First-principles data

r2SCAN+U+rVV10 predicts that Cs2MnVBr6 in Fm-3m has an effective DOS N_v (T = 300 K) of 6.8e+20 per cm³, an energy separation to the next valence band of the same spin of 0.00 eV and an energy offset to the valence-band maximum of the other spin channel of 1.09 eV. r2SCAN+U gives orthorhombic RbNi4(PO4)3 in Pnnm an effective DOS N_v (T = 300 K) of 1.5e+20 per cm³, an energy separation to the next valence band of the same spin of 0.00 eV and an energy offset to the valence-band maximum of the other spin channel of 0.36 eV. r2SCAN+U predicts that triclinic vanadium fluorophosphate in P-1 has an effective DOS N_v (T = 300 K) of 5.8e+20 per cm³, an energy separation to the next valence band of the same spin of 0.02 eV and an energy offset to the valence-band maximum of the other spin channel of 0.85 eV. r2SCAN+U gives hexagonal Mg2Mn3O8 in P63mc an effective DOS N_v (T = 300 K) of 2.3e+20 per cm³, an energy separation to the next valence band of the same spin of 0.00 eV and an energy offset to the valence-band maximum of the other spin channel of 0.35 eV.